Calculated properties

* Na2PtC6N6 in P-31m: PBEsol c33 37.96 GPa, c44 16.47 GPa, ν (Hill average) 0.304, longitudinal wave velocity of the polycrystalline aggregate 3.535 km s⁻¹, transverse acoustic velocity vT in polycrystalline form 1.874 km s⁻¹, θD^el 242.1 K
* SrBi2O4 in R-3m, No. 166: LDA c33 85.49 GPa, c44 10.59 GPa, ν (Hill average) 0.411
* Ni2CuGa in P4/mmm, No. 123, lattice parameters set to Ni2CuSn values: PBEsol c33 128.2 GPa, c44 67.56 GPa, highest spin magnetic moment among all atomic sites 0.000 μ_B, ν (Hill average) 0.271, longitudinal wave velocity of the polycrystalline aggregate 4.454 km s⁻¹, transverse acoustic velocity vT in polycrystalline form 2.495 km s⁻¹
* La3RhSe2 in I4/mmm, No. 139: HSE06 c33 161.3 GPa, c44 27.74 GPa, ν (Hill average) 0.290, longitudinal wave velocity of the polycrystalline aggregate 4.009 km s⁻¹, transverse acoustic velocity vT in polycrystalline form 2.179 km s⁻¹, θD^el 238.4 K
* AgGaSe2 (silver gallium selenide) in P4_2/m, No. 84: r2SCAN c33 47.31 GPa, c44 1.41 GPa, ν (Hill average) 0.301, longitudinal wave velocity of the polycrystalline aggregate 1.786 km s⁻¹, transverse acoustic velocity vT in polycrystalline form 0.952 km s⁻¹, θD^el 100.7 K; vs observed: AgGaSe2 (chalcopyrite, I-42d): Debye temperature = 156 K
* TaWSSe3 in P-3m1, at 8 GPa: r2SCAN+D3(BJ) c33 164.5 GPa, c44 29.56 GPa, ν (Hill average) 0.279
* Al5PtNi2 in I4/mmm, No. 139: HISS c33 186.9 GPa, c44 84.48 GPa, ν (Hill average) 0.323, longitudinal wave velocity of the polycrystalline aggregate 5.944 km s⁻¹, transverse acoustic velocity vT in polycrystalline form 3.038 km s⁻¹, θD^el 429.6 K
* TiGeO4 in I4_1/amd, No. 141: r2SCAN c33 358.6 GPa, c44 81.29 GPa, ν (Hill average) 0.350, longitudinal wave velocity of the polycrystalline aggregate 8.206 km s⁻¹, transverse acoustic velocity vT in polycrystalline form 3.942 km s⁻¹, θD^el 602.3 K
* ordered Cs0.5K2.5Sb in P3m1, No. 156: PBEsol c33 25.37 GPa, c44 4.50 GPa, ν (Hill average) 0.292, longitudinal wave velocity of the polycrystalline aggregate 2.740 km s⁻¹, transverse acoustic velocity vT in polycrystalline form 1.486 km s⁻¹, θD^el 140.1 K
* Rh4Ir in R-3m, No. 166: PBEsol c33 609.4 GPa, c44 167.3 GPa, ν (Hill average) 0.252, longitudinal wave velocity of the polycrystalline aggregate 6.189 km s⁻¹, transverse acoustic velocity vT in polycrystalline form 3.565 km s⁻¹, θD^el 493.6 K
* Ba5Al6 in P-6m2, No. 187: HSE06 c33 55.47 GPa, c44 15.36 GPa, ν (Hill average) 0.231, longitudinal wave velocity of the polycrystalline aggregate 3.687 km s⁻¹, transverse acoustic velocity vT in polycrystalline form 2.180 km s⁻¹, θD^el 225.1 K
* ordered TaW0.8Mo0.2 in P4/mmm, No. 123: r2SCAN c33 363.6 GPa, c44 56.79 GPa, ν (Hill average) 0.378, longitudinal wave velocity of the polycrystalline aggregate 4.469 km s⁻¹, transverse acoustic velocity vT in polycrystalline form 1.978 km s⁻¹, θD^el 259.8 K